{"formula": "bare (111)-oriented aluminum surface", "case": "surface Al atom (bonded to 8 Al, and to Ru of the adsorbate; 0.2 Å above the adsorbate-free surface's top heavy atom) beside the adsorbed product of the step RuCp2 → Ru(C5H5)* + C5H5*, coverage 0.91 per nm²", "xc": "r2SCAN ΔSCF on r2SCAN+rVV10 geometries", "remark": "its lab check passed, but had no case like this; the product may have lower forms", "binding energy of the Al 2p3/2 photoemission line (zero at the Fermi level, calibrated using one measured line) [eV]": 72.78, "ΔBE(Al 2p3/2) vs. the substrate peak [eV]": 0.13, "Al 2p3/2 BE shift from the substrate line (initial-state part only) [eV]": 0.18, "ΔBE_final(Al 2p3/2) vs. substrate peak [eV]": -0.05}
{"formula": "non-crystalline SiO2 carrying 4.1 OH per nm² of surface", "case": "Al atom (bonded to 3 O of the surface) of the adsorbed product of the step O-H* + (O)2AlMe* → (O)3Al* + CH4 (earlier: AlMe3 monomer binds at O-H and loses Me as CH4, then the grafted group loses Me as CH4 to another O-H), coverage 0.69 per nm²", "xc": "r2SCAN ΔSCF on r2SCAN+rVV10 geometries", "remark": "its lab check passed, but had no case like this; one small patch, and a learned potential made the glass; the surface is metastable, as it has a lower form; its calibration, in a metal, may not carry over; the product may have lower forms", "E_B(Al 2p3/2) (adsorbate-free surface E_vac = 0, calibrated to one experimental line) [eV]": 81.69}
{"formula": "bare amorphous Al2O3", "case": "surface Al atom (bonded to 5 O; 2.4 Å below the adsorbate-free surface's top heavy atom) beside reacted acetylacetone (enol) (split into C5H7O2 (on Al) and H (on O)), coverage 0.90 per nm²", "xc": "r2SCAN ΔSCF on r2SCAN+rVV10 geometries", "remark": "one small patch, and a learned potential made the glass; its calibration, in a metal, may not carry over; other products may be lower", "E_B(Al 2p3/2) (adsorbate-free surface E_vac = 0, calibrated to one experimental line) [eV]": 80.05}
{"formula": "rutile SnO2(110) hydroxylated to 4.7 terminal OH and 4.7 bridging OH per nm²", "case": "Al atom (in C2H6Al; bonded to 2 C, and to 2 O of the surface) of the adsorbed product of the step O-H* + AlMe3 → O-AlMe2* + CH4, coverage 0.78 per nm²", "xc": "r2SCAN ΔSCF on r2SCAN+rVV10 geometries", "remark": "its lab check passed, but had no case like this; its calibration, in a metal, may not carry over; the product may have lower forms", "E_B(Al 2p3/2) (adsorbate-free surface E_vac = 0, calibrated to one experimental line) [eV]": 78.22}
{"formula": "AlN(0001) with 75% F coverage relative to the top-layer Al sites", "case": "surface Al atom (bonded to F and 3 N; 1.8 Å below the adsorbate-free surface's top heavy atom; Al-F 1.66 Å, Al-N 1.88 to 1.91 Å) beside intact adsorbed Hf(NMe2)4, coverage 1.00 per nm²", "xc": "r2SCAN ΔSCF on r2SCAN+rVV10 geometries", "remark": "its lab check passed, but had no case like this; the slab has an unscreened polarization field; partly dissociated, with a bond stretched by over 18%; the slab's own field lowers the top's lines by roughly 0.55 eV against the substrate's; its calibration, in a metal, may not carry over; a bond of the surface opens", "E_B(Al 2p3/2) (adsorbate-free surface E_vac = 0, calibrated to one experimental line) [eV]": 79.65}
{"formula": "Ge(100)-(2×1) with every dimer capped by one OH and one H, the OH groups aligned on one side of the row", "case": "Al atom (in AlCl2; bonded to 2 Cl, and to 2 O of the surface) of the adsorbed product of the step O-H* + AlCl3 → O-AlCl2* + HCl, coverage 0.78 per nm²", "xc": "PBEsol ΔSCF on r2SCAN+rVV10 geometries", "remark": "its lab check passed, but had no case like this; its calibration, in a metal, may not carry over; the product may have lower forms", "E_B(Al 2p3/2) (adsorbate-free surface E_vac = 0, calibrated to one experimental line) [eV]": 78.82}